## bare Cu(111), surface Cu atom (bonded to 9 Cu, and to Zn of the adsorbate; level with the adsorbate-free surface's top heavy atom; one of 3 alike) beside reacted ZnMe2 (split into CH3Zn (on Cu) and CH3 (on Cu)), coverage 1.14 per nm²
r2SCAN+rVV10 results
remark: other products may be lower
shortest Cu-Cu bond distance: 2.49 Å
max. Cu-Cu bond distance: 2.53 Å
substrate–adsorbate bond distance d(Cu–Zn): 2.48 Å

## isolated system of one neutral helium atom and one neutral hafnium atom, lowest electronic state found, head-on collision, vs. center-of-mass energy
scalar-relativistic ωB97M-V results
remark: not checked against measurements; lacks spin-orbit coupling, which matters here
minimum approach distance at an energy of 1 eV: 1.732 Å
minimum approach distance at an energy of 3 eV: 1.453 Å
minimum approach distance at an energy of 10 eV: 1.181 Å
minimum approach distance at an energy of 30 eV: 0.927 Å
minimum approach distance at an energy of 100 eV: 0.662 Å

## the gas-phase reaction GeCl3(NHMe) → GeHCl3 + HN=CH2
transition-state theory on r2SCAN-D4//PBE0-D3(BJ) results
remark: not checked against measurements
log10 of the first-order rate coefficient at the high-pressure limit, in s⁻¹, at 200 °C: -20.6
log10 of the first-order rate coefficient at the high-pressure limit, in s⁻¹, at 300 °C: -14.8
log10 of the first-order rate coefficient at the high-pressure limit, in s⁻¹, at 400 °C: -10.6

## bare Mo(110) surface, Cl atom (bonded to 3 Mo of the surface; one of 3 alike) of reacted SiCl4 (split into ClSi (on Mo) and 3 × Cl (on Mo)), adsorbed at an areal density of 0.89/nm²
PBEsol ΔSCF on r2SCAN+rVV10 geometries results
remark: its lab check passed, but had no case like this; other products may be lower
Cl 2p3/2 core-electron binding energy (CEBE) from EF on a scale anchored to one measured line: 199.37 eV

## the gas-phase reaction SiMe3(OEt) → SiMe3(OH) + C2H4
transition-state theory on PBE0-D3(BJ) results
remark: not checked against measurements
log10 of the first-order rate coefficient at the high-pressure limit, in s⁻¹, at 200 °C: -15.7
log10 of the first-order rate coefficient at the high-pressure limit, in s⁻¹, at 300 °C: -10.6
log10 of the first-order rate coefficient at the high-pressure limit, in s⁻¹, at 400 °C: -6.9

## bare TiN(100), bis(cyclopentadienyl)ruthenium adsorbed on a full inhibitor layer of butanal (bound by butanal → C4H7O* + ½ H2; 5.6 per nm²), less one molecule per cell,, 1.78 nm² cell, gas at 10 Pa
transition-state theory on optB88-vdW//r2SCAN+rVV10 results
remark: not checked against measurements; with estimated vibrations
log10 of the equilibrium fractional coverage by the intact molecule at 250 °C, ignoring reactions: -5.9

## loss of one Cl atom from adsorbed SiClI to the surface, forming SiI* and Cl*, on Si-terminated NbSi₂(101̄2)
harmonic transition-state theory on RPBE//rev-vdW-DF2 results
remark: a pose with a barely broken bond is lower
log10 of the reverse rate constant in s⁻¹ at 300 °C, per site at unit coverages: 2.7

## elementary step CNH₂* → NH₂* + C* on Mo₃Si(110) with Si termination
RPBE//rev-vdW-DF2 results
Ea from the adsorbed reactant: 1.13 eV

## Pt₂Si (diplatinum silicide) [I4/mmm, no. 139], Ptᵢ, non-split, open-site interstitial, lowest E_f of those found
RPBE + dilute-defect thermodynamics results
remark: not checked against measurements
effective defect formation energy E_f,eff from the local Arrhenius slope of concentration at 300 °C, stoichiometric compound: 2.56 eV
effective defect formation energy E_f,eff from the local Arrhenius slope of concentration at 300 °C, off-stoichiometric with 0.2 at.% excess Pt: 2.04 eV
effective defect formation energy E_f,eff from the local Arrhenius slope of concentration at 300 °C, off-stoichiometric with 0.2 at.% excess Si: 3.45 eV

## CO adsorbed on Al/Ni-terminated NiAl(110) precovered with 8.5 CO per nm², in-plane cell area 0.94 nm²
RPBE//rev-vdW-DF2 results
remark: the same calculation in rev-vdW-DF2 missed its lab check on clean surfaces
adsorption energy E_ads (negative = bound): 0.28 eV
ΔE_ads relative to the clean surface (positive = weaker adsorption): 1.20 eV

## BH₃(ads) on a-Al₂O₃, OH site density 7.2 /nm², molecular adsorption, coverage 0.90 nm⁻²
r2SCAN+rVV10 results
remark: one small patch, and a learned potential made the glass; the surface is metastable, as it has a lower form; a bond of the surface opens
energy cost of deforming the surface to its adsorbed geometry: 0.26 eV
distortion energy of the adsorbate, E_dist,ads: 0.79 eV
interaction energy (E_int) of the distorted fragments, adsorbate and surface: -2.77 eV
nonlocal dispersion contribution to the adsorption energy: -0.17 eV
ΔZPE of adsorption: 0.14 eV
highest adsorbate harmonic frequency: 2484 cm-1

## gas-phase reaction [GaH2F]2 → 2 GaH2F
a collision-limit estimate on CCSD(T)//PBE0-D3(BJ) results
remark: not checked against measurements
log10 of an upper bound on the high-pressure rate constant in s⁻¹ at 200 °C: 0.3
log10 of an upper bound on the high-pressure rate constant in s⁻¹ at 300 °C: 3.4
log10 of an upper bound on the high-pressure rate constant in s⁻¹ at 400 °C: 5.6

## amorphous In-Ga-Zn oxide (In:Ga:Zn = 10:1:1), O atom (neighbours Zn at 1.99 Å (which has 4 O), Zn at 2.07 Å (5 O), In at 2.13 Å (4 O), In at 2.16 Å (4 O); 2.43 Å from the defect) at an O vacancy (charge 0; the missing O was bonded to 4 In; nearest metals In at 2.0 Å, In at 2.0 Å, In at 2.5 Å, In at 3.0 Å and Zn at 3.4 Å)
LAK with a full core hole on r2SCAN geometries results
remark: such values missed their lab check; a learned potential made the glass; it may ionize in a larger cell
O K-edge XANES onset shift (same atom, with defect minus without): -0.40 eV
O K-edge absorption centroid shift relative to the same atom without the defect: -0.63 eV

## H interstitial in low-density amorphous InGaZnO₄ (5.53 g/cm³), mean over 3 sites in a 1 In + 1 Zn environment
DFT-HSE06 results
remark: a learned potential made the glass; not checked against measurements; in r2SCAN it would probably ionise first at some sites; a larger cell would probably lower r2SCAN's barrier at some sites
lowest saddle-point energy relative to the metal-bound H state for a single hop to a hydroxyl, q = -1: 1.04 eV

## process e⁻ + TiCl(OH)₃ → TiCl(OH)₂ + OH⁻ (dissociative attachment, gas phase)
CCSD(T)//ωB97X-D3(BJ) results
remark: not checked against measurements; some of this molecule's thresholds have a large triples correction
thermodynamic threshold energy at 0 K: 2.76 eV

## quartz (silica) [P3₂21, no. 154], Hᵢ, charge 0, spin 1/2, about C2 symmetry, nucleus: Si with 4 O at 1.61 Å, 2.81 Å from the atom with the most spin, mean of 2 alike
r2SCAN on HSE06 geometries results
remark: this charge is never the stable one
Voronoi spin population of the atom: -0.001 electrons